When a Sn_Zn center in orthorhombic AlY₂Zn (#38) (sublattice concentration 1/6) is calculated with GGA-PBEsol, the energy of substitution is -1.01 eV.
When Cd substituting for In in a sheet of InGaSeTe (1 in 9) is calculated with PET-OMat-S (machine-learned potential), the energy of substitution is 0.47 eV.
We ran LDA on Bi substituting for Si in thortveitite (Sc2Si2O7) (C2/m) (1 in 8) and found that its total spin magnetic moment of the cell is 1 μ_B and its largest local spin magnetic moment μ_spin is 0.313 μ_B.
We ran GGA-PBEsol on tetragonal Se₄Zr₅(001) (#87) (3.6-Å-thick slab) and found that its ionization potential is 3.76 eV.
We ran PET-OMat-S (machine-learned potential) on a Ga_Rh⁰ center in tetragonal Ga₃LaRh (#107) (25-atom supercell, elemental reference states) and found that its defect formation energy is 0.45 eV.
When a V_Ge⁰ center (next to 4 Ni, 1 Pd and 4 Rh) in tetragonal Ge₂Ni₂PdRh (#99) (24-atom simulation cell) is calculated with r2SCAN+rVV10, the N(E) within ~0.4 eV of E_F is 0.693 states/eV per atom.
We ran HSE on a Pb_Bi center in monoclinic BiO₃Y (#15) (sublattice concentration 1/8) and found that its unit cell dimension a is 10.43 Å, its length of lattice vector b is 6.255 Å, its length of lattice vector c is 10.63 Å, its mean dopant–neighbour distance over the 3 closest atoms is 2.194 Å and its atomic volume change ΔΩ/Ω_0 is -0.317 %.
When tetragonal Al₄Ca₂GePd₃ (#115) is calculated with optB88-vdW, the N(E) within ~0.4 eV of E_F is 0.458 states/eV per atom.
We ran r²SCAN on orthorhombic CoMoNbTi (#44) and found that its N(E) within ~0.2 eV of E_F is 1.063 states/eV per atom and its average Fermi velocity is 2.995 10⁵ m/s.
We ran r2SCAN+SOC on monoclinic Au₄Mg₂Sn (#12) and found that its N(E) within ~0.4 eV of E_F is 0.292 states/eV per atom.
When an Al_Zn center (next to 3 Pt and 5 Zn) in triclinic Ca₃Pt₄Zn₇ (#2) (sublattice concentration 1/14) is calculated with vdW-DF2 (remark: doubtful: it includes the strain energy of another functional's geometry), the energy of substitution is -0.50 eV.
When a Na_In center (6-fold site) in rhombohedral In₃Se₄ (#166) (sublattice concentration 1/12) is calculated with r2SCAN+D3(BJ), the N(E) within ~0.4 eV of E_F is 0.100 states/eV per atom.
When rhombohedral ScSe₂Y(11-20) (#160) (5.7-Å-thick slab) is calculated with r²SCAN, the mean NN distance is 2.663 Å, the film thickness (nucleus to nucleus) is 4.223 Å and the shortest interatomic contact is 2.551 Å.
We ran GGA-PBEsol on a Mg_Ni center in fcc Ni (sublattice concentration 1/27) and found that its N(E) within ~0.4 eV of E_F is 1.467 states/eV per atom, its degree of spin polarisation around E_F is -63.00 %, its total spin magnetic moment of the cell is 15.56 μ_B and its largest local spin magnetic moment μ_spin is 0.666 μ_B.
When orthorhombic AgAl₂Pd₆ (#69) is calculated with MS2, the computed band gap E_g is 0.00 eV.
When Li substituting for Ir in B2 IrAl (Pm-3m) (1 in 16) is calculated with BEEF-vdW, the N(E) within ~0.4 eV of E_F is 0.204 states/eV per atom.
When the (100) surface of YTiIr2Al (I-4m2) (8.0 Å film) is calculated with LDA, the N(E) within ~0.2 eV of E_F is 0.836 states/eV per atom.
When Cu2HfS2Se (C2/m) is calculated with SevenNet-0 (machine-learned potential), the formation energy per atom is -0.84 eV atom⁻¹.
When the (100) surface of In4GeS3 (Pmmn) (5.5 Å film) is calculated with HISS (remark: doubtful: this k-mesh is coarse for a metal), the electron affinity (EA) is 3.86 eV.
When orthorhombic GaIn₂P₂Sb (#44) is calculated with PET-OMat-S (machine-learned potential), the mean atomic volume is 27.4 Å^3/atom.
When the (110) surface of Ta4NbW5 (P4/mmm) (9.1 Å film) is calculated with GGA-PBEsol, the E_surf is 3.11 J m⁻².
When hexagonal NiP₂Zr₂(10-10) (#194) (6.5-Å-thick slab) is calculated with HSE (remark: doubtful: it includes the strain energy of another functional's geometry), the E_surf is 2.29 J m⁻².
When monoclinic Ir₂La₄Rh(001) (#12) (12.6-Å-thick slab) is calculated with vdW-DF2, the work function φ is 2.30 eV.
When an Ag_Ge center in hexagonal GeMn₃ (#194) (doped with 16.7% silver) is calculated with HSE, the N(E) within ~0.4 eV of E_F is 0.429 states/eV per atom, the degree of spin polarisation around E_F is -45.89 %, the total spin magnetic moment of the cell is 76.83 μ_B and the largest local spin magnetic moment μ_spin is 4.368 μ_B.
We ran HSE on a neutral Sb interstitial in Pd7InSb2As2 (C2/m) (48-atom cell) and found that its N(E) within ~0.4 eV of E_F is 0.274 states/eV per atom.
When monoclinic CaRb₂S₄Zn₂ (#12) is calculated with HSE, the formation energy per atom is -1.39 eV atom⁻¹.
When a S_C center (next to 2 Ge and 2 Si) in monoclinic ordered Ge₁.₅Si₃.₅C (#8) (sublattice concentration 1/6) is calculated with r²SCAN, the N(E) within ~0.4 eV of E_F is 0.110 states/eV per atom.
When the (010) surface of Ca3Zn2As4 (C2/m) (6.2 Å film) is calculated with HSE, the electron affinity (EA) is 3.43 eV.
We ran r²SCAN on triclinic Cu₃Nb₂O₈(010) (#2) (14.4-Å-thick slab) (remark: not the ground state) and found that its E_surf is 2.37 J m⁻².
We ran HSE on an Au_Zn center in tetragonal AsBa₂F₂SbZn₂ (#99) (sublattice concentration 1/8) and found that its computed max. energy gap near E_F is 0.373 eV and its computed occupied-unoccupied gap is 0.000 eV.
When a W_Ta⁰ center in cubic ordered Ta₀.₅Nb₀.₅W (#225) (32-atom simulation cell) is calculated with HSE12s, the N(E) within ~0.4 eV of E_F is 0.654 states/eV per atom.
We ran HSE on orthorhombic PRhTa(010) (#62) (7.5-Å-thick slab) and found that its computed band gap E_g is 0.00 eV. In experiments on bulk PRhTa (C37 (Co2Si type), Pnma), the band gap is 0 eV (a metal, no gap).